At the HSE06 level, YNiIO6 [P312] shows a calculated minimum direct energy gap of 3.95 eV and a calculated energy gap including spin-orbit interaction of 3.89 eV. According to HSE06, Zn3PBr2F [Pm] has a calculated minimum direct energy gap of 2.80 eV and a calculated energy gap including spin-orbit interaction of 2.80 eV. At the HSE06 level, Pa2Ba3As2O5 [I4/mmm] shows a calculated minimum direct energy gap of 1.54 eV, a calculated energy gap including spin-orbit interaction of 1.24 eV and a calculated SOC-corrected minimum direct gap of 1.28 eV. At the r²SCAN+rVV10 level, PtCs4P2 [R-3m] shows a calculated minimum direct energy gap of 0.58 eV and a calculated energy gap including spin-orbit interaction of 0.41 eV. At the HSE06 level, PuMnRbSe3 [P21/m] shows a calculated minimum direct energy gap of 2.33 eV. According to HSE06, Nd3FeO6 [Cmc21] (remark: 4f levels left out) has a calculated minimum direct energy gap of 4.65 eV. At the HSE06 level, LaSrBr5 [P21/m] shows a calculated minimum direct energy gap of 4.09 eV and a calculated energy gap including spin-orbit interaction of 4.00 eV. According to HSE06, TiCuAgS3 [P21/m] has a calculated minimum direct energy gap of 0.99 eV and a calculated energy gap including spin-orbit interaction of 0.99 eV.